Calculated properties

With r2SCAN+rVV10, we obtain for the reaction H2S(g) → SH* + H* (dissociative adsorption; SH goes to the Al atom and H to the As atom) at two bonded surface atoms (bare Al and bare As) on clean AlAs(110) (1.36 nm² cell) (remark: charges from the smooth valence density) a Bader charge on the reacting As atom in the transition state of -1.60 e, a Bader charge on the reacting Al atom in the transition state of 2.04 e, a Bader charge on the reacting S atom in the transition state of -0.51 e and a Bader charge on the reacting H atom in the transition state of 0.10 e.